According to RPBE//r²SCAN+rVV10, the reaction O-H* + Ru(EtCp)2 → O-Ru(EtCp)* + EtCpH (first ligand exchange) on hydroxylated m-HfO2(-111) with 2.3 terminal and 2.3 bridging OH groups per nm² (surface supercell of 1.31 nm²) (remark: r2SCAN+rVV10 missed its lab check on barriers; the path ends above the lowest product, and the step's own rise may be far lower; the reference surface relaxed to a lower form) has an overall barrier (largest rise from any state to a later one, desorption included) of 2.64 eV.
According to ωB97M-V//r²SCAN+rVV10, the ligand transfer F* + SiCl4 → Cl* + SiFCl3, which hands Cl to the added Ga atom (originally bonded to 6 F) on GaF3(01-12) with one added GaF3 unit (2.01 nm² cell) (remark: r2SCAN+rVV10 missed its lab check on barriers; includes a rearrangement after desorption; the barrier may be largely the molecule's release from another site) has an overall barrier (largest rise from any state to a later one, desorption included) of 0.71 eV.